DFT results

## amorphous InGaZnO4 of low density (5.24 g/cm³), In atom (bonded to 5 O; 3.90 Å from the defect) at an O vacancy (charge 0; the missing O was bonded to 1 Ga and 2 Zn; nearest metals Zn at 1.4 Å, Zn at 1.6 Å, Ga at 1.6 Å, Zn at 3.5 Å and Ga at 3.6 Å)
r²SCAN results
remark: such values missed their lab check, which had only other elements; a learned potential made the glass
quadrupole coupling C_Q of ¹¹⁵In: -197 MHz
field-gradient asymmetry η: 0.55

## a-In–Ga–Zn–O with cation ratio In:Ga:Zn = 5:1:6, In atom (bonded to 5 O; 2.74 Å from the defect) at an O vacancy holding one H (charge +1; as H on metal; the missing O was bonded to 1 In, 1 Ga and 1 Zn; nearest metals Zn at 1.8 Å, Ga at 2.0 Å, In at 2.7 Å, Zn at 3.3 Å and Zn at 3.4 Å)
LAK on r2SCAN geometries results
remark: such values missed their lab check, which had only other elements; a learned potential made the glass
quadrupole coupling C_Q of ¹¹⁵In: 239 MHz

## a-In–Ga–Zn–O with cation ratio In:Ga:Zn = 3:1:2, In atom (bonded to 4 O; to 5 O without the defect; 2.14 Å from the defect) at an O vacancy (charge 0; the missing O was bonded to 4 In; nearest metals In at 1.7 Å, In at 2.1 Å, In at 2.2 Å, In at 2.4 Å and Ga at 3.4 Å)
LAK on r2SCAN geometries results
remark: such values missed their lab check, which had only other elements; a learned potential made the glass; includes a lasting rearrangement of the glass
quadrupole coupling C_Q of ¹¹⁵In: 188 MHz

## amorphous In-Zn oxide (In:Zn = 5:1), In atom (bonded to 6 O; 3.79 Å from the defect) at an O vacancy holding two H (charge 0; as two H on metals; the missing O was bonded to 3 In; nearest metals In at 2.0 Å, In at 2.1 Å, In at 2.3 Å, In at 2.8 Å and In at 3.3 Å)
r²SCAN results
remark: such values missed their lab check, which had only other elements; a learned potential made the glass
quadrupole coupling C_Q of ¹¹⁵In: 210 MHz
field-gradient asymmetry η: 0.87

## a-In–Ga–Zn–O with cation ratio In:Ga:Zn = 4:2:3, In atom (bonded to 5 O; 3.01 Å from the defect) at interstitial H (charge +1; as a hydroxyl; nearest metals Zn at 2.5 Å, Zn at 2.5 Å, In at 2.5 Å, Ga at 2.8 Å and Ga at 2.8 Å)
LAK on r2SCAN geometries results
remark: such values missed their lab check, which had only other elements; a learned potential made the glass
quadrupole coupling C_Q of ¹¹⁵In: 347 MHz

## amorphous indium gallium oxide with an atomic In:Ga ratio of 1:1, In atom (bonded to 6 O; 2.62 Å from the defect) at interstitial H (charge +1; as a hydroxyl; nearest metals Ga at 2.4 Å, In at 2.6 Å, Ga at 2.9 Å, In at 3.0 Å and In at 3.2 Å)
r²SCAN results
remark: such values missed their lab check, which had only other elements; a learned potential made the glass; the sign means little, as η is near 1
quadrupole coupling C_Q of ¹¹⁵In: 204 MHz
field-gradient asymmetry η: 0.93

## a-In–Ga–Zn–O with cation ratio In:Ga:Zn = 2:1:1, In atom (bonded to 6 O; to 5 O without the defect; 3.82 Å from the defect) at an O vacancy holding one H (charge -1; as H on metal; the missing O was bonded to 1 In, 1 Ga and 1 Zn; nearest metals Zn at 1.9 Å, In at 2.2 Å, Ga at 2.4 Å, Ga at 3.0 Å and Ga at 3.4 Å)
HSE06 on r2SCAN geometries results
remark: such values missed their lab check, which had only other elements; a learned potential made the glass; metals trap two of the electrons, and in HSE06 such forms are almost never as stable as charge +1; includes a lasting rearrangement of the glass
quadrupole coupling C_Q of ¹¹⁵In: 271 MHz

## a-In–Ga–Zn–O with cation ratio In:Ga:Zn = 10:1:1, In atom (bonded to 6 O at 2.15 to 2.25 Å), defect-free, quenched sample 1
HSE06 on r2SCAN geometries results
remark: such values missed their lab check, which had only other elements; a learned potential made the glass
quadrupole coupling C_Q of ¹¹⁵In: 150 MHz

## a-In–Ga–Zn–O with cation ratio In:Ga:Zn = 3:1:1, In atom (bonded to 5 O; 3.67 Å from the defect) at an O vacancy (charge 0; the missing O was bonded to 2 In and 1 Zn; nearest metals In at 1.3 Å, In at 2.2 Å, Zn at 2.8 Å, Ga at 3.2 Å and In at 3.5 Å)
r²SCAN results
remark: such values missed their lab check, which had only other elements; a learned potential made the glass; includes a lasting rearrangement of the glass
quadrupole coupling C_Q of ¹¹⁵In: -272 MHz
field-gradient asymmetry η: 0.32

## amorphous In-Ga-Zn oxide (In:Ga:Zn = 1:3:2), In atom (bonded to 6 O; 3.13 Å from the defect) at interstitial H (charge +1; as a hydroxyl; nearest metals Ga at 2.4 Å, Zn at 2.6 Å, In at 2.6 Å, Ga at 2.7 Å and Zn at 2.9 Å)
HSE06 on r2SCAN geometries results
remark: such values missed their lab check, which had only other elements; a learned potential made the glass
quadrupole coupling C_Q of ¹¹⁵In: -141 MHz

## In2O3 (amorphous), In atom (bonded to 5 O; 3.02 Å from the defect) at an O vacancy holding two H (charge 0; as two H on metals; the missing O was bonded to 4 In; nearest metals In at 2.0 Å, In at 2.1 Å, In at 2.9 Å, In at 3.2 Å and In at 3.6 Å)
r²SCAN results
remark: such values missed their lab check, which had only other elements; a learned potential made the glass; the structure isn't a minimum in HSE06; the sign means little, as η is near 1
quadrupole coupling C_Q of ¹¹⁵In: 298 MHz
field-gradient asymmetry η: 0.99